Simulation summary

compound, case, functional, remark, result
amorphous Ta2O5 surface model with OH at 4.7 nm⁻² and a bound Mo(CO)5 species produced from Mo(CO)6 with loss of CO, "reaction Mo(CO)5* + H2 → Mo(CO)4(H2)* + CO, 1.27 nm² cell, gas at 10 Pa", transition-state theory on ωB97M-V//r2SCAN+rVV10, not checked against measurements; one patch of a glass that a learned potential made; the adsorbed and transition states count from slightly different forms of the surface; the ligand could probably leave far faster unaided; the reference surface relaxed to a lower form; the saddle may be that of another motion; the slab has a lower form, log10 of the rate constant of the reaction from the adsorbed state in s⁻¹ (250 °C) 5.2
amorphous HfO2 with 6.7 OH per nm², "reaction O-H* + Hf(MeCp)2Me(OMe) → O-Hf(MeCp)2Me* + MeOH (Hf(MeCp)2Me(OMe) = methoxo(methyl)bis(methylcyclopentadienyl)hafnium) at a full inhibitor layer of acetylacetone (enol) (bound by Hacac + OH* → C5H7O2* + H2O; 3.3 per nm²), less one molecule per cell,, 1.19 nm² cell, gas at 10 Pa", transition-state theory on optB88-vdW//r2SCAN+rVV10, not checked against measurements; a spectator ligand has slipped on or left its metal; one patch of a glass that a learned potential made; with estimated vibrations, log10 of the rate constant of the reaction from the adsorbed state in s⁻¹ (250 °C) -10.1
wurtzite CoO(0001) with 5.7 bridging OH per nm² (a model of cobalt's native oxide), "reaction Ru(tmm)(CO)3 → C7H5O3Ru* + H* (by C-H scission, and then H2O leaves to the gas; Ru(tmm)(CO)3 = tricarbonyl(trimethylenemethane)ruthenium) at a full inhibitor layer of acetic acid (bound by AcOH + OH* → C2H3O2* + H2O; 5.7 per nm²), less one molecule per cell,, 1.40 nm² cell, gas at 10 Pa", transition-state theory on HSE06-D3(BJ)//r2SCAN+rVV10, "not checked against measurements; from a constrained structure, not a true saddle; the highest top is that of the by-product's leaving; the true top may be higher; with estimated vibrations", log10 of the rate constant of the reaction from the adsorbed state in s⁻¹ (250 °C) -7.3
bare Ru(0001) surface, "reaction Hf(NEtMe)4 → Hf(NEtMe)3* + NEtMe* (Hf(NEtMe)4 = tetrakis(ethylmethylamido)hafnium) at a full inhibitor layer of ethanol (bound by EtOH → C2H5O* + ½ H2; 5.7 per nm²), 1.57 nm² cell, gas at 10 Pa", transition-state theory on optB88-vdW//r2SCAN+rVV10, "not checked against measurements; an unconfirmed saddle; the inhibitors move aside, over an unknown barrier; with estimated vibrations", log10 of the rate constant of the reaction from the adsorbed state in s⁻¹ (250 °C) -12.3
OH-terminated amorphous SiO2 (4.1 OH nm⁻²), "reaction O-[C3H9Si]* + Mo(NMe2)4 → O-Mo(NMe2)3* + [C3H9Si]NMe2 (Mo(NMe2)4 = tetrakis(dimethylamido)molybdenum) at a full inhibitor layer of (dimethylamino)trimethylsilane (bound by SiMe3(NMe2) + H* → SiC3H9* + C2H7N; 2.8 per nm²), less one molecule per cell,, 1.45 nm² cell, gas at 10 Pa", transition-state theory on optB88-vdW//r2SCAN+rVV10, "not checked against measurements; from a constrained structure, not a true saddle; one patch of a glass that a learned potential made; the slab has a lower form; with estimated vibrations", log10 of the rate constant of the reaction from the adsorbed state in s⁻¹ (250 °C) -14.2
amorphous Si3N4 with 4.3 NH2 and 4.3 NH per nm², "reaction Mo(CO)6 → MoC6O6(NH2)* (in which the surface's Si-N bond parts, with what it took from the surface in brackets) at a full inhibitor layer of CF3COOH (bound by CF3COOH + NH2* → C2O2F3* + NH3; 3.4 per nm²), 1.16 nm² cell, gas at 10 Pa", transition-state theory on HSE06-D3(BJ)//r2SCAN+rVV10, not checked against measurements; its edge-sharing tetrahedra may be unusually reactive; one patch of a glass that a learned potential made; the slab has a lower form; with estimated vibrations, log10 of the rate constant of the reaction from the adsorbed state in s⁻¹ (250 °C) -9.8
bare W(110) surface, "reaction WCl5 → WCl5* (between the inhibitors) at a full inhibitor layer of butanethiol (bound by BuSH → C4H9* + S* + ½ H2; 2.7 per nm²), 1.48 nm² cell, gas at 10 Pa", transition-state theory on rev-vdW-DF2//r2SCAN+rVV10, "not checked against measurements; from a constrained structure, not a true saddle; the adsorbed precursor is ionized, so this holds only at about one per cell; the inhibitors move aside, over an unknown barrier; the top may be a constrained point on the way into the layer; with estimated vibrations", log10 of the rate constant of the reaction from the adsorbed state in s⁻¹ (400 °C) 9.4
amorphous Al2O3 with 7.2 OH per nm², "reaction Ru(tmm)(CO)3 → Ru(tmm)(CO)2* + CO (Ru(tmm)(CO)3 = tricarbonyl(trimethylenemethane)ruthenium) at a full inhibitor layer of acetic acid (bound by AcOH + OH* → C2H3O2* + H2O; 5.4 per nm²), less one molecule per cell,, 1.11 nm² cell, gas at 10 Pa", transition-state theory on ωB97M-V//r2SCAN+rVV10, "not checked against measurements; from a constrained structure, not a true saddle; one patch of a glass that a learned potential made; the reference layer relaxed to a lower form; the slab has a lower form; with estimated vibrations", log10 of the rate constant of the reaction from the adsorbed state in s⁻¹ (250 °C) -15.8
OH-terminated amorphous TiO2 (4.1 OH nm⁻²), "reaction Hf(MeCp)2Me(OMe) → Hf(MeCp)2(OMe)* + Me* (Hf(MeCp)2Me(OMe) = methoxo(methyl)bis(methylcyclopentadienyl)hafnium), 1.46 nm² cell, gas at 10 Pa", transition-state theory on optB88-vdW//r2SCAN+rVV10, r2SCAN+rVV10 missed its lab check on sticking probabilities; a lower path may exist; one patch of a glass that a learned potential made; the saddle covers only part of the step; with estimated vibrations, log10 of the rate constant of the reaction from the adsorbed state in s⁻¹ (250 °C) 4.2
"hydroxylated m-ZrO2(-111), bridging OH coverage 4.5 nm⁻²", "reaction O-[C5H13O2Si]* + MoO2Cl2 → O-MoO2Cl* + [C5H13O2Si]Cl* at a full inhibitor layer of trimethoxy(propyl)silane (bound by Si(nPr)(OMe)3 + H* → SiC5H13O2* + CH4O; 2.3 per nm²), less one molecule per cell,, 1.33 nm² cell, gas at 10 Pa", transition-state theory on rev-vdW-DF2//r2SCAN+rVV10, not checked against measurements; with estimated vibrations, log10 of the rate constant of the reaction from the adsorbed state in s⁻¹ (400 °C) -2.3
bare Cu(111) surface, "reaction [C4H9S]* + HfCp2Cl2 → Cl* + [C4H9S]Hf(C5H5)2Cl (HfCp2Cl2 = dichlorobis(cyclopentadienyl)hafnium) at a full inhibitor layer of butanethiol (bound by BuSH → C4H9S* + ½ H2; 6.1 per nm²), less one molecule per cell,, 1.48 nm² cell, gas at 10 Pa", transition-state theory on rev-vdW-DF2//r2SCAN+rVV10, "not checked against measurements; an inhibitor lifts off the surface, over an unknown barrier; from a constrained structure, not a true saddle; with estimated vibrations", log10 of the rate constant of the reaction from the adsorbed state in s⁻¹ (250 °C) -19.6
bare Mo(110) surface, "reaction [C4H10O3P]* + Mo(cht)(CO)3 → [C4H10O3P]Mo(cht)(CO)2* + CO (Mo(cht)(CO)3 = tricarbonyl(cycloheptatriene)molybdenum) at a full inhibitor layer of butylphosphonic acid (bound by BuPO3H2 → PC4H10O3* + ½ H2; 5.9 per nm²), 1.54 nm² cell, gas at 10 Pa", transition-state theory on rev-vdW-DF2//r2SCAN+rVV10, "not checked against measurements; from a constrained structure, not a true saddle; with estimated vibrations", log10 of the rate constant of the reaction from the adsorbed state in s⁻¹ (250 °C) -59.1